Calculated properties

C12H14Cl2N2OSZn (P-1) by r2SCAN+rVV10 => mean Bader basin volume V_Bader of Cl 33.4 Å3
BiBr2Cl (C2/m) by HSE06 => computed smallest direct gap 3.71 eV, computed band-gap energy (incl. SOC) 2.68 eV, computed minimum direct band gap with spin-orbit coupling 2.77 eV
Ca4Au3Sn (R-3m) by r2SCAN => bulk modulus B_0 50 GPa
HfPtAl (P-62c) by r2SCAN => optical reflectivity R at 450 nm 53 %, optical reflectivity R at 550 nm 54 %, optical reflectivity R at 633 nm 56 %, optical reflectivity R at 650 nm 56 %
La2Se2S (Cmc2_1) by HSE06 => computed energy band gap 1.5 eV
Ti6PdGaN2 (Fm-3m) by r2SCAN => magnetisation μ_0M 0.14 T, spin polarization of the density of states at the Fermi level 55 %
KTl2BSe3 (P2_1/m) by r2SCAN+rVV10 => electron DOS effective mass 0.98 m_e, effective density of states at the conduction band edge at 300 K 2.4e+19 cm^-3, energy separation to the next conduction band 0.39 eV, effective hole mass 0.55 m_e, hole DOS effective mass 0.83 m_e, N_v at 300 K 1.9e+19 cm^-3
Ba3SnTe4 (P4/mmm) by r2SCAN + SOC => spin splitting of the valence band 0.00 meV, k-linear spin-splitting coefficient of the valence band 0.00 eV Å, conduction-band spin splitting 0.00 meV, linear spin-splitting coefficient of the conduction band 0.00 eV Å